Compound; Space group; System; Theory; Result
Sn3Si3C2; Pmm2; -; TM; near-Fermi-level density of states (DOS, window half-width ≈ 0.4 eV) 0.187 states/eV per atom
ZnCuAs; F-43m, No. 216; cadmium replacing zinc (Cd_Zn), 1 in 8; PBEsol; near-Fermi-level density of states (DOS, window half-width ≈ 0.4 eV) 0.247 states/eV per atom
Al2CoFe; Pmma, No. 51; tin replacing aluminum (Sn_Al) (next to 2 Co and 6 Fe), 1 in 16; PBEsol; "near-Fermi-level density of states (DOS, window half-width ≈ 0.4 eV) 0.751 states/eV per atom; spin polarisation of the electronic states near the Fermi level -29.11 %; total spin magnetic moment of the cell 2.826 μB; highest spin moment of any atom 0.633 μB"
CuMgP; P6_3/mmc, No. 194; gallium replacing magnesium (Ga_Mg), 12.5% Ga; r2SCAN+D3(BJ); near-Fermi-level density of states (DOS, window half-width ≈ 0.4 eV) 0.153 states/eV per atom
ZnRh4Ge2; P4/mmm, No. 123; -; r2SCAN+rVV10; near-Fermi-level density of states (DOS, window half-width ≈ 0.4 eV) 0.338 states/eV per atom
AlGa3P2Sb2; P3m1, No. 156; -; PBEsol; near-Fermi-level density of states (DOS, window half-width ≈ 0.4 eV) 0.081 states/eV per atom
Au2MgCa; P4/mmm, No. 123; neutral vacancy on the magnesium sublattice (V_Mg), 32-atom cell; optB88-vdW; near-Fermi-level density of states (DOS, window half-width ≈ 0.4 eV) 0.395 states/eV per atom
Sn3Rh6SrAs; P-6m2, No. 187; neutral vacancy on the rhodium sublattice (V_Rh) (11-fold site), 33-atom cell; HSE12s; near-Fermi-level density of states (DOS, window half-width ≈ 0.4 eV) 0.335 states/eV per atom
Ni5Sc; P6/mmm, No. 191; -; PBEsol; "near-Fermi-level density of states (DOS, window half-width ≈ 0.4 eV) 1.162 states/eV per atom; spin polarisation of the electronic states near the Fermi level -21.14 %; highest spin moment of any atom 0.310 μB"
Mo3NbSe4Te4; P3m1, No. 156; indium replacing molybdenum (In_Mo) (next to 6 Se), 1 in 9; r2SCAN+rVV10; near-Fermi-level density of states (DOS, window half-width ≈ 0.4 eV) 0.473 states/eV per atom
Al4Fe2Sc; I4/mmm, No. 139; thallium replacing aluminum (Tl_Al), 1 in 16; HSE06; "near-Fermi-level density of states (DOS, window half-width ≈ 0.4 eV) 0.378 states/eV per atom; spin polarisation of the electronic states near the Fermi level -16.18 %; total spin magnetic moment of the cell 20.88 μB; highest spin moment of any atom 2.930 μB"
Ga4NP2Sb; Pmm2, No. 25; selenium replacing antimony (Se_Sb), 1 in 4; PBEsol; near-Fermi-level density of states (DOS, window half-width ≈ 0.4 eV) 0.141 states/eV per atom
Al4InAu3Ca2; P-4m2, No. 115; neutral vacancy on the gold sublattice (V_Au) (4-fold site), 30-atom cell; rMS-RPBEl; near-Fermi-level density of states (DOS, window half-width ≈ 0.4 eV) 0.424 states/eV per atom
Ta3ReS6Se2; Cm; -; rVV10; near-Fermi-level density of states (DOS, window half-width ≈ 0.4 eV) 0.374 states/eV per atom
Zn2Ru2YC; P4/mmm, No. 123; indium replacing zinc (In_Zn), 25% In; HSE12s; near-Fermi-level density of states (DOS, window half-width ≈ 0.4 eV) 0.301 states/eV per atom
TaNbSi; Fmmm; -; r2SCAN; near-Fermi-level density of states (DOS, window half-width ≈ 0.4 eV) 0.603 states/eV per atom